Computed values

When an intermediate of the gas-phase ligand exchange Ti(N(CH3)2)4 + SiH2I2 → Ti(N(CH3)2)3I + SiH2IN(CH3)2 (singlet state, old and new bonds both present) is calculated with PW6B95-D3(BJ)//ωB97X-D3(BJ) (remark: not checked against measurements), the enthalpy relative to the separated reactants at 298 K is -33.6 kJ/mol. When Ag at the Σ7 (321)[-111] symmetric tilt grain boundary in fcc Ir (one solute atom per 0.83 nm²) is calculated with RPBE (remark: only its sign in r2SCAN was checked against measurements), the Rice-Wang strengthening energy per solute atom (positive = strengthening, negative = embrittling), solute in its most stable site on either fracture surface is -1.90 eV. When the reaction TiCpCl3* + Si* → TiCpCl2* + SiCl* on Si-terminated TiSi(210) (axes b < c < a) is calculated with RPBE//rev-vdW-DF2 (remark: this method puts whole depositions too far uphill), the ΔE of reaction with adsorbates at infinite separation is -0.20 eV. When InMe3 adsorbed on bare Ge(111), with adatoms and rest atoms (2×2) (not dissociated, surface concentration 0.60E14 cm-2) is calculated with r2SCAN+rVV10 (remark: this method missed its lab check; at best metastable, as a reacted form is lower in r2SCAN+rVV10), the ΔE_ads (negative means binding) is -0.95 eV. We ran LDA on antipolar orthorhombic (Pbca) HfO2 with Ba on 6.25% of the cation sites and Mo on 6.25% of the cation sites (stress-free, one quasi-random Hf28Ba2Mo2O64 cell) (remark: not checked against measurements) and found that its shortest cell edge in the pseudocubic setting is 5.003 Å, its length of the middle pseudocubic axis is 5.050 Å and its maximum pseudocubic lattice parameter is 5.196 Å. When an O atom (bonded to 3 In and 1 Ga; 3.08 Å from the defect) at interstitial H (charge -1; as H on metal; nearest metals In at 1.8 Å, In at 2.3 Å, Ga at 2.4 Å, Ga at 2.6 Å and Ga at 2.9 Å) in amorphous In-Ga oxide (In:Ga = 3:1) is calculated with r2SCAN (remark: not checked against measurements; a learned potential made the glass; it may ionize in a larger cell; usually not the lowest form at this charge; without the cell's charged background, about 0.2 eV higher per unit of positive charge; with the core hole its sign may differ), the O 1s BE shift (initial state only) vs. mean O BE of the defect-free film is -0.35 eV and the change in the atom's initial-state O 1s binding energy on introducing the defect is 0.04 eV. When CH2OH adsorbed on Mo(321) precovered with 6.3 I per nm² (1.11 nm² cell) is calculated with RPBE//rev-vdW-DF2 (remark: the same calculation in rev-vdW-DF2 missed its lab check on clean surfaces), the formation energy E_f with respect to gaseous CH₄, H₂O and H₂ is 2.04 eV and the ΔΔE_ads vs. clean surface (positive = weaker binding) is 1.06 eV. When an unsupported (100) nanosheet of 8 cation layers taken from cubic rock-salt GaN (Fm-3m) (2×2 supercell, 3 H₂O adsorbed on each surface per 36 Å² cell) is calculated with r2SCAN+rVV10 (remark: not checked against measurements; it may have no barrier to the lower form; only metastable), the cation interlayer relaxation Δd_1,2 vs. bulk (counted from the surface inward, top and bottom averaged) is 2.0 %, the cation interlayer relaxation Δd_2,3 vs. bulk (counted from the surface inward, top and bottom averaged) is -0.1 %, the cation interlayer relaxation Δd_3,4 vs. bulk (counted from the surface inward, top and bottom averaged) is -0.1 % and the cation interlayer relaxation Δd_4,5 vs. bulk (counted from the surface inward, top and bottom averaged) is -0.2 %.